Simulation summary

m-O2Zr, Ti_Zr-C_O pair, charge -2, on the O site with 4 Zr at 2.15 to 2.27 Å, atom: Ti with 1 C at 1.90 Å and 6 O at 1.98 to 2.56 Å, part of the defect
functional: PBEsol ΔSCF on r2SCAN geometries
remark: such values missed their lab check, which had only other elements
Ti 2p binding energy minus that of titanium substituting for zirconium in charge state 0: -1.95 eV

a Ga vacancy near the interface of HfO2 on GaN(0001), 6.1 Å into the GaN from interface 1, the Ga face, (0001), of GaN against HfO2, at a site bonded to 4 N
functional: HSE
remark: one site in one model; a metastable level; the defect moves or rebonds away from this site; a broken-symmetry spin state; this method missed its lab check; includes rebonding
ε_vert(+2→+1) − E_VBM(GaN): 2.85 eV
E_relax after vertical transition (+2 → +1): 1.61 eV
configuration-coordinate difference ΔQ between the +2 and +1 charge states: 12.6 amu^½ Å

2H-MoS2, H_i-Nb_Mo pair, 2H polytype, at the measured lattice, charge 0, atom: S with 2 Mo at 2.41 Å and 1 Nb at 2.43 Å, 2.4 Å from the defect
functional: r2SCAN ΔSCF
remark: such values missed their lab check, which had only other elements
S 2p binding energy shift with respect to the pristine bulk: -0.29 eV
S 2p BE shift due to initial-state effects, relative to the perfect lattice: -0.33 eV
screening contribution to the S 2p binding-energy shift with respect to the pristine crystal: 0.04 eV

MoO2Br2* → MoO2Br* + Br* on Mo(321) precovered with 6.3 Br/nm², 1.11 nm² cell
functional: harmonic transition-state theory on rev-vdW-DF2
remark: this method missed its lab check on clean surfaces' barriers; the layer rearranges into a higher form than its reference, and a lower one may exist; the saddle has no imaginary mode on a rigid slab; may be too fast, as any rise to the separated fragments isn't counted
decadic logarithm of the forward rate coefficient in s⁻¹ at 200 °C: 8.3
decadic logarithm of the forward rate coefficient in s⁻¹ at 300 °C: 9.1
decadic logarithm of the forward rate coefficient in s⁻¹ at 400 °C: 9.6

a Si vacancy near the interface of SiO2 on Si(001) (model 3), 3.4 Å into the Si from interface 1, at a site bonded to 4 Si
functional: HSE
remark: one site in one model; one charge is only metastable; includes a wider rearrangement of the stack; this method missed its lab check
thermodynamic charge-state transition energy (-1/-2) from the top of the silicon valence band: 1.30 eV
separation of the Si conduction-band bottom from the -1/-2 charge-state transition level, E_CBM − ε: -0.17 eV
-1/-2 trap level above the valence band edge of amorphous SiO2: 4.72 eV
trap level (-1/-2) below E_C of a-SiO2: 2.76 eV

N atom on the mixed Al/Co-terminated CoAl(110) surface bearing 6.6 AlCl/nm², 0.91 nm² cell
functional: r2SCAN+rVV10//rev-vdW-DF2
remark: the same calculation in rev-vdW-DF2 missed its lab check on clean surfaces; the slab's lower magnetic state isn't used
formation energy (reference species: NH3(g), H2(g)): 0.58 eV
change in adsorption energy relative to the clean surface (positive = weaker binding): 0.56 eV

C in Fd-3m, O on C's site at the 30° Shockley partial, Burgers vector 1/6⟨112⟩, line along ⟨110⟩, glide plane (111), core structure: glide set, with its core atoms paired along the line, one defect per 10.1 Å of line
functional: r²SCAN
distance between O and its closest neighboring atom at the core, charge 0: 1.40 Å
Loewdin partial charge of the oxygen atom at the dislocation core, for overall defect charge 0: -0.31 e
separation between the most favourable binding site and the centre of the dislocation core in charge state 0: 2.6 Å
Voronoi excess volume, before segregation, of its most favourable core site at charge 0: -2.7 %

protolysis reaction Al(CH3)2Cl(g) + HN(CH3)2(g) → Al(N(CH3)2)(CH3)Cl(g) + CH4(g)
functional: r2SCAN-D4//ωB97X-D3(BJ)
remark: the same calculation in ωB97M-V missed its lab check on activation energies
enthalpic barrier at 298 K from infinitely separated reactants along the singlet reaction path: -11.7 kJ mol⁻¹